Q: What does DD-PBE0 on HSE06 geometries give for the point defect Ptᵢ in α-Al₂O₃ (R-3c) (charge +1, spin 1/2, about C1 symmetry, nucleus: Al with 4 O at 1.75 to 1.95 Å and 1 Pt at 2.19 Å, 2.19 Å from the atom with the most spin) (remark: the isotropic part lacks core polarization)?
A: The isotropic ²⁷Al HFCC is -39.0 MHz and the ²⁷Al anisotropic hyperfine constant b (A∥ = a + 2b) is -0.89 MHz.